Q: What does r²SCAN with HSE06 band edges give for Ta_Mg in MgTa2O6 (space group Pbcn) (in the growth that favours it most) (remark: further charges may be stable)?
A: The defect formation energy ΔHD,q (q = +3, EF = EV) is -11.92 eV, the defect formation energy ΔHD,q (q = +2, EF = EV) is -7.69 eV, the defect formation energy ΔHD,q (q = +1, EF = EV) is -2.93 eV, the defect formation energy ΔHD,q (q = 0, EF = EV) is 2.15 eV, the defect formation energy ΔHD,q (q = -1, EF = EV) is 7.31 eV and the defect formation energy ΔHD,q (q = -2, EF = EV) is 12.35 eV.